Simulation summary

crystal  symmetry  system  functional  remark  shortest Nb–Al bond length at peak stress among bonds present in the unstrained crystal [Å]  longest Nb-Al distance at maximum stress among pairs that are neighbours in the undeformed lattice [Å]  d_min(Al–Al) at peak stress (neighbor pairs of the unstrained lattice) [Å]  max. Al-Al interatomic distance at max. stress (zero-strain neighbor list) [Å]
NbAl3 (niobium trialuminide)  I4/mmm  tI8 D0₂₂, shear loading on (001) toward [010], all other stresses relaxed  r²SCAN  past the first instability in r2SCAN  2.65  3.60  2.62  3.43